DFT results

Calculations on trigonal Hf2O (P-3m1) with hybrid DFT (HSE06) yield a theoretical E_gap of 0.00 eV.

Calculations on Ba3STeSe (P2/m) (1 + 1 superlattice) with DFT (r2SCAN) yield a mh* (harmonic average over directions) of 0.533 m_0.

With PET-MAD-S 1.6 (machine-learned potential), we obtain for hexagonal ZrTiTe2 (P-6m2) (superlattice, 1/1 stacking) a ΔHf of -0.89 eV per atom.

Calculations on tetragonal Ta2RhAuCo2Cd2 (P-4m2) (superlattice, 1/1 stacking) with WC yield a ΔHf of -0.01 eV per atom.

With PET-OMat-S (machine-learned potential), we obtain for cubic ZrTiMn4 (F-43m) a G_VRH of 39.67 GPa, a Hill-averaged Young's modulus of 110.2 GPa, a C11 of 211.2 GPa, a C12 of 141.2 GPa, a C44 of 43.16 GPa and a Hill-averaged Poisson ratio of 0.388.

Calculations on hexagonal PtTe (P63/mmc) with rev-vdW-DF2 yield a D(E) averaged from about 0.4 eV below to about 0.4 eV above EF of 0.559 states/eV per atom.

With DFT-PBEsol, we obtain for MgAs2 (I4122) an average volume per atom of 23.7 Å³/atom.

With DFT (r2SCAN), we obtain for cubic ScNi4Zn (F-43m) a ΔHf of -0.39 eV per atom.

Calculations on cubic Mg3ZnS4 (P-43m) with DFT (r2SCAN) yield a theoretical E_gap of 3.59 eV.

With DFT-PBEsol, we obtain for cubic HfNi4Hg (F-43m) an average volume per atom of 13.0 Å³/atom.

With DFT-PBEsol, we obtain for Hf4Pd (I4/mmm) a D(E) averaged from about 0.4 eV below to about 0.4 eV above EF of 1.015 states/eV per atom.

Calculations on CuHg2GaS4 (I-42m) with GAM yield a ΔHf of -0.22 eV per atom.

Calculations on cubic NaSrZnBi (F-43m) with DFT-PBEsol yield an average volume per atom of 28.6 Å³/atom.

Calculations on orthorhombic TiCoB3 (Cmcm) with vdW-DF2 yield an average volume per atom of 8.6 Å³/atom.

With hybrid DFT (HSE06), we obtain for tetragonal Ta2WAl (P4/mmm) a bulk modulus B0 of 212 GPa.

Calculations on monoclinic Cd2C3 (C2/m) with HSE06+BSE yield a median photon energy of the optical transitions of 4.751 eV.